First-principles data

1. Pd4Ag3Au2 [#12]: r2SCAN enthalpy of formation -0.09 eV per atom
2. La2NiRh [#38]: r2SCAN enthalpy of formation -0.53 eV per atom
3. ZrAl7 [#225]: r2SCAN enthalpy of formation -0.17 eV per atom
4. Rb3Pr2AcTe6 [#12]: r²SCAN+rVV10 enthalpy of formation -1.70 eV per atom
5. BaSm2Se4 [#62]: r²SCAN+rVV10 enthalpy of formation -2.31 eV per atom
6. RhPd6Ag [#12]: r2SCAN enthalpy of formation 0.03 eV per atom
7. Tl2Cu(SeO3)2 [#12]: r²SCAN+U+rVV10 enthalpy of formation -0.88 eV per atom
8. La2MgZr [#123]: r2SCAN enthalpy of formation 0.06 eV per atom